First-principles data

We ran HISS on a neutral Mg vacancy (site 2 of 5) in CaMg14Hf in P4/mmm (32-atom cell) and found that its density of states within about 0.4 eV of the Fermi level is 0.466 states/eV per atom.
When a Br-for-Cl substitution in SrH12O6Cl2 in P321 (1 of 4 replaced) is calculated with HSE06, the lattice constant a is 8.043 Å, the lattice constant c is 4.225 Å, the mean distance from the doped site to its 6 nearest neighbours is 2.358 Å and the change in volume per atom is 2.077 %.
When the (100) surface of KNaMoO2F4 in P4/nmm (9.0 Å film) is calculated with HISS, the theoretical smallest direct gap is 4.128 eV.
When a neutral Ni-on-Al antisite defect in AlCu2Ni3 in P-3 (36 atoms/cell) is calculated with r2SCAN+rVV10, the density of states within about 0.4 eV of the Fermi level is 0.708 states/eV per atom, the spin polarisation near the Fermi level is -42.82 %, the net spin moment of the cell is 6.102 μB and the largest spin moment on one atom is 0.848 μB.
We ran EAM (force field) on Cu3Ti3Ta in P6mm and found that its volume is 15.1 Å³/atom.
When Ba4PdSeI2 in P2/m is calculated with PBEsol, the density of states within about 0.4 eV of the Fermi level is 0.719 states/eV per atom.
When the (110) surface of Fe7Co in Fmmm (7.9 Å film) is calculated with PBEsol (remark: doubtful), the density of states within about 0.2 eV of the Fermi level is 1.424 states/eV per atom, the spin polarisation near the Fermi level is 4.23 % and the largest spin moment on one atom is 2.039 μB.
We ran r²SCAN on an InCu3(0001) slab in P63/mmc (4.3 Å thin film) and found that its density of states within about 0.2 eV of the Fermi level is 0.418 states/eV per atom.
When Mn substituting for Co in Co2Pt3 in I4/mmm (1 in 10) is calculated with PBEsol+DMFT, the largest lasting moment of a d shell in the paramagnet is 3.659 μB and the largest instantaneous moment of a d shell is 3.815 μB.
We ran PBEsol on an InAg2Au6(100) slab in C2/m (8.7 Å thin film) and found that its work function is 4.81 eV.
When a neutral In monovacancy in InY3O in P63/mmc (30 atoms/cell) is calculated with PBEsol, the density of states within about 0.4 eV of the Fermi level is 0.969 states/eV per atom.
We ran r²SCAN on Cu2Ni7 in P-62m and found that its lowest optical phonon at the zone centre (negative if imaginary) is 47.76 cm⁻¹.
When Cu2Pd2Ba3 in C2/m is calculated with PET-OMat-S (machine-learned potential) (remark: without LO-TO splitting), the highest zone-center phonon frequency is 147 cm-1.
We ran r²SCAN on ordered Sn0.25Ge0.75O2 in Pmmm and found that its lattice constant a is 2.957 Å, its lattice constant b is 6.354 Å and its lattice constant c is 6.403 Å.
We ran LDA on SbSeCl in P63mc and found that its theoretical band gap is 0.67 eV.
When the (100) surface of CaMn2NP in Cmcm (7.1 Å film) is calculated with HSE06, the work function is 3.11 eV.